PET-OMat-S (machine-learned potential) gives Ni3GeS4 in Pmm2 a ΔE relative to the I-42m configuration of 28.89 meV atom⁻¹.

rVV10+U predicts that Y2ZnSi in P4/mmm, #123 has a Fermi velocity averaged over the Fermi surface of 3.767 10⁵ m/s.

r2SCAN+rVV10 gives SnC6Si in Amm2, #38 (-2% uniaxial strain along [010]) (remark: doubtful: the cells may differ in a second way, such as a distortion that only some of them made, so their differences needn't come from the stated change) an energy difference ΔE with respect to the unstrained lattice of 1.202 meV atom⁻¹ and a uniaxial normal stress (compression negative) of -0.391 GPa.

rVV10 gives C14H4S12 in P-1, #2 (at 2 GPa) a lowest zone-center optical phonon frequency (negative if imaginary) of 56.43 cm^-1.